Computed values

KRbCsSb (F-43m) / TASK (remark: doubtful) / hole eff. mass (directional harmonic avg.): 1.175 m0
Ba4N2HI (R-3m) / r²SCAN / total (electronic + ionic) dielectric constant: 56.1
Nb4TiCN4 (P-6m2) / rSCAN / density of electronic states g(E) within roughly 0.2 eV on either side of the Fermi level: 0.461 states/eV per atom
ordered TaMo1.5W0.5 (Cmmm) / r²SCAN / calculated energy gap: 0.00 eV
Sr2K3TlO4 (Cm) / HSE06+D3(BJ) / hole eff. mass (directional harmonic avg.): 2.067 m0
Pt3PdSi2 (C222) / PET-MAD-S 1.6 (machine-learned potential) (remark: doubtful) / lowest Γ-point phonon frequency excluding acoustic modes (imaginary reported as negative): 85.30 1/cm
CuAl2-type CuIn2 (I4/mcm) / GGA-PBEsol / lowest Γ-point phonon frequency excluding acoustic modes (imaginary reported as negative): 73.55 1/cm
GaMo4GeC2 (P-6m2) / PET-OMat-S (machine-learned potential) / V/N: 13.4 Å³ per atom
Sn2Si8GeC (Cm) / LDA (remark: doubtful: it includes the strain energy of another functional's geometry) / enthalpy of formation: 0.19 eV atom⁻¹
ThLi2Rb2O4 (C2/m), +1.5% biaxial strain in the (010) plane / MACE-MPA-0 (machine-learned potential) / energy relative to the unstrained structure: 2.621 meV per atom / mean in-plane stress (negative in compression): 1.602 GPa
Cs2Li4BiSb (Pmm2) / HSE / V/N: 32.7 Å³ per atom
TaTiNbAu (P4mm), on the lattice of HfTiNbAu / GGA-PBEsol / density of electronic states g(E) within roughly 0.2 eV on either side of the Fermi level: 0.957 states/eV per atom / ⟨v_F⟩: 3.450 10⁵ m/s
PbAuTeF (P4/nmm), at 6 GPa / GGA-PBEsol / V/N: 19.9 Å³ per atom
Sc2MoGa3 (R-3m) / PET-OMAD-S (machine-learned potential) / bulk modulus K: 105 GPa
InNiFeNb (Imm2) / HSE / V/N: 15.1 Å³ per atom
AuSr2LiO4 (P4/mmm) / HSE (remark: without LO-TO splitting) / highest-frequency Γ mode without LO–TO splitting: 648 1/cm
GaZnScGe (Pmmm) / GGA-PBEsol / calculated energy gap: 0.00 eV
CdCaAsCl (R-3m) / HSE06+D3(BJ) / calculated min. direct gap: 1.954 eV / hole eff. mass (directional harmonic avg.): 0.338 m0
MgZrSc2 (Pmm2) / LDA / V/N: 21.8 Å³ per atom
omega-Nb (P6/mmm), +3% uniaxial strain along [1-100], other dimensions held / GGA-PBEsol / calculated energy gap: 0.00 eV [experiment: unstrained Nb (Im-3m): band gap = 0 eV (a metal, no gap)]
HgCuAgSiS4 (I-4) / r²SCAN / calculated energy gap: 0.62 eV
ordered Y2Si1.5Ge0.5O7 (Pm) / GGA-PBEsol / shear sound speed (polycrystalline): 3.667 km s⁻¹ / Debye temperature Θ_D from the average sound velocity: 517.3 K
InAgMg (F-43m) / optPBE-vdW / V/N: 23.8 Å³ per atom
ZnLuPO (R-3m), -1.6% uniaxial strain along [1-100] / r²SCAN / energy relative to the unstrained structure: 2.145 meV per atom / uniaxial tensile stress (negative in compression): -2.736 GPa